Calculated properties

We ran LDA on P incorporated on the Si sublattice (site 2 of 3) in Ge$_3$Si$_3$C$_8$ [R3m] (8.33% P) and found that its calculated width of the largest electronic gap close to E$_F$ is 0.416 eV and its calculated gap between the highest occupied and lowest unoccupied levels is 0.000 eV.

When LiCdInTe2Se [P1] is calculated with MS-B86bl (remark: doubtful: the cell isn't fully relaxed), the average volume per atom is 32 A^3/atom.

When Sn$_4$Ge$_6$S$_2$Te$_5$Se$_3$ [Pm] is calculated with HSE06 (remark: doubtful: it includes the strain energy of another functional's geometry), the enthalpy of mixing ΔH$_{mix}$ from the R3m end members Sn$_2$Ge$_3$SSe$_4$ and Sn$_2$Ge$_3$STe$_4$ is 9.088 meV atom⁻¹.

When Cd$_4$S$_3$Se [P-4m2] is calculated with AM05, the calculated width of the largest electronic gap close to E$_F$ is 0.887 eV and the calculated gap between the highest occupied and lowest unoccupied levels is 0.887 eV.